Simulation summary

Calculations on a neutral cadmium monovacancy in orthorhombic CsLuCdTe₃ [No. 63] (Cd-rich) with r2SCAN+rVV10 yield a ΔE_f of 2.36 eV.
Calculations on monoclinic Zn₃Al₂Te₆ [No. 5] with DD-r2SCANH with spin-orbit coupling yield an excess of the smallest direct bandgap over the fundamental bandgap at the DD-r2SCANH level of 0.07 eV.
With HSE06, we obtain for monoclinic silver titanate [No. 15] a net magnetization of 0.00 μB/atom.
Calculations on a (101)-oriented surface of tetragonal LiNdTiO₄ [No. 129] with r2SCAN yield a specific surface energy of 1.10 J/m2.
Calculations on the (010) surface of Pt3SnBi2 [Cmcm] with r2SCAN+rVV10 yield a WF of 4.39 eV.
With r2SCAN, we obtain for Fe2GaSi [P4/mmm] a mean atomic volume of 10.9 Å³ per atom.
With r2SCAN, we obtain for a (131)-oriented surface of post-perovskite calcium iridate a specific surface energy of 1.58 J/m2.
With r2SCAN, we obtain for triclinic LaCuW₂O₈ [No. 2] an electronic contribution to the dielectric constant from r2SCAN of 4.93.